Computed values

Task: estimate the DFT-r2SCAN result for MgAg9Al2 in P4/mmm.
Answer: formation energy per atom -0.1 eV/atom

Q: What does DFT-r2SCAN give for Ag₂BiV₃S₆ in P-62m, no. 189?
A: The formation energy per atom is -0.8 eV/atom.

Q: What does DFT-r2SCAN give for Y₂PdSe in Cmcm, no. 63?
A: The formation energy per atom is -1.5 eV/atom.

Q: What does DFT-r2SCAN give for Ba₃H₅Br in Cmcm, no. 63?
A: The formation energy per atom is -1.0 eV/atom.

Q: What does DFT-r2SCAN give for MnTi₂Se₄ in C2/m, no. 12?
A: The formation energy per atom is -1.2 eV/atom.

Task: estimate the DFT-r2SCAN result for In₄Ga₅Sn in P4/nmm, no. 129.
Answer: formation energy per atom 0.1 eV/atom

Task: estimate the DFT-r2SCAN result for Y₂CoZn in P4/mmm, no. 123.
Answer: formation energy per atom -0.3 eV/atom

Task: estimate the DFT-r2SCAN result for Ca₂Pd₅In in I4/mmm, no. 139.
Answer: formation energy per atom -0.6 eV/atom

Q: What does DFT-r2SCAN give for Li₂Pd₃B in P4₃32, no. 212?
A: The formation energy per atom is -0.4 eV/atom.

Q: What does DFT-r2SCAN give for IrPd₄Zn₅ in P4/mmm, no. 123?
A: The formation energy per atom is -0.5 eV/atom.

Task: estimate the DFT-r2SCAN result for KAsF₆ in R-3m, no. 166.
Answer: formation energy per atom -2.6 eV/atom

Q: What does DFT-r2SCAN give for Ba₂Au₄In₂Ga in I4/mmm, no. 139?
A: The formation energy per atom is -0.6 eV/atom.

Q: What does DFT-r2SCAN give for BaZnSi in P63/mmc?
A: The formation energy per atom is -0.5 eV/atom.

Q: What does r2SCAN+rVV10 give for C₇H₁₃InO₂ in P-1, no. 2?
A: The formation energy per atom is -0.3 eV/atom.

Q: What does DFT-r2SCAN give for CuIn₂SbO₆ in R3, no. 146?
A: The formation energy per atom is -1.5 eV/atom.

Task: estimate the DFT-r2SCAN result for CaRh3GaSn in P-6m2.
Answer: formation energy per atom -0.6 eV/atom